First-principles data

When a neutral Ta_In center in Mn2InTaO6 (manganese indium tantalum oxide) [R3, #146] (periodic cell with 40 atoms) is calculated with HSE06, the computed width of the largest electronic gap close to E_F is 2.531 eV, the computed energy separation between the highest filled and lowest empty states is 0.000 eV, the total magnetic moment per cell is 2 Bohr magnetons and the maximum atom-resolved spin moment is 4.559 Bohr magnetons.

We ran r2SCAN on the (110) surface of HfNb2CN2 [I4mm] (11.1 Å film) and found that its nearest-neighbor distance averaged over all atoms is 2.164 Å, its distance between the top and bottom atomic planes of the slab is 9.279 Å and its minimum nearest-neighbour distance is 2.103 Å.

When a neutral Sn_Sb center (site 2 of 2) in Sc8SnSb5 (scandium tin antimonide) [I-4, #82] (periodic cell with 28 atoms) is calculated with r2SCAN, the electronic DOS in a window of about ±0.4 eV centered on the Fermi energy is 0.903 states/eV per atom.

We ran LDA on a Fe_Co center in intermetallic VCoPt2 [P4/mmm, #123] (1 out of 8) (remark: doubtful) and found that its electronic DOS in a window of about ±0.4 eV centered on the Fermi energy is 1.080 states/eV per atom, its near-E_F spin polarization is -45.94 %, its total magnetic moment per cell is 0.285 Bohr magnetons and its maximum atom-resolved spin moment is 1.827 Bohr magnetons.

When Al substituting for Bi (next to 3 S) in Bi3Te2S [P-3m1] (1 in 18) is calculated with r2SCAN+D3(BJ), the unit-cell edge length a is 4.306 Å, the c lattice constant is 23.98 Å, the ⟨d⟩ from the doped site to its 3 NNs is 2.233 Å and the relative variation of the volume per atom is -0.046 %.

We ran HSE06 on Al4N3P [Pm, #6] and found that its unit-cell edge length a is 5.286 Å, its lattice constant b is 3.273 Å and its c lattice constant is 5.749 Å.

We ran TM on Mn3Rh2Se8 (manganese rhodium selenide) [C2/m, #12] (remark: not the ground state; doubtful: the average over energy may be far from the value at the Fermi level itself, and can even change the other way) and found that its electronic DOS in a window of about ±0.4 eV centered on the Fermi energy is 0.282 states/eV per atom and its near-E_F spin polarization is 32.44 %.

We ran optB88-vdW on Au substituting for Pt in RuPtAl2 [P4/mmm] (1 in 8) and found that its electronic DOS in a window of about ±0.4 eV centered on the Fermi energy is 0.236 states/eV per atom.